LiC6 (10-10) surface [P6/mmm], d_slab = 14.9 Å; optB88-vdW; density of states within about 0.2 eV of the Fermi energy: 0.254 states/eV per atom
CdH2O2, 2D slab; DFT (PBEsol); E_vac − E_CBM: 2.06 eV
Ba4Nb2O9 [P63/m], substitutional Pb impurity at the Ba site (site 3 of 3), 1 out of 8; DFT (PBE) (remark: doubtful: it includes the strain energy of another functional's geometry); substitution energy: 3.89 eV
Hf2TiC3 (010) surface [Immm], d_slab = 4.5 Å; DFT (PBEsol) (remark: doubtful: the k-mesh, or the interpolation on it, may be too coarse); density of states within about 0.2 eV of the Fermi energy: 0.131 states/eV per atom
ditantalum silicide (101) surface [I4/mcm], d_slab = 3.9 Å; DFT-LDA; vacuum work function: 4.39 eV
Cd2STe (11-20) surface [P3m1], d_slab = 4.3 Å; r2SCAN meta-GGA (remark: doubtful: it includes the strain energy of another functional's geometry); surface energy σ: 0.23 J m⁻²
NiRu3Si8 [Pm-3m]; PET-OMat-S (machine-learned potential); shear sound speed (polycrystalline): 3.046 km/s; Debye temperature from elastic constants: 415.4 K
HfZrO4 [Pmmn], (100) surface, 5.3 Å film; PBE0@PBE; calculated min. direct gap: 4.993 eV
GeSiO4 (001) surface [P-421m], d_slab = 5.6 Å; DFT (PBEsol); ionisation energy: 8.06 eV
L11 NiCu [R-3m], (11-20) surface, 3.7 Å film; DFT (PBE) (remark: doubtful: it includes the strain energy of another functional's geometry); surface energy σ: 2.02 J m⁻²
nickel antimonide sulfide [P213], neutral S vacancy defect, 24-atom simulation cell; r2SCAN meta-GGA; density of states within about 0.4 eV of the Fermi energy: 0.453 states/eV per atom
HfNb3C4 [R-3m], substitutional Y impurity at the Hf site, 1 out of 4; r2SCAN meta-GGA; lattice constant a: 3.206 Å; lattice parameter c: 31.48 Å; average of the 6 shortest interatomic distances from the doping site: 2.376 Å; relative change in volume per atom: 1.402 %